DFT results

Sc6Ga2N [Fm-3m], +0.5% biaxial strain in the (001) plane
functional: r2SCAN
electron-phonon resistivity at 300 K: 76 micro-ohm cm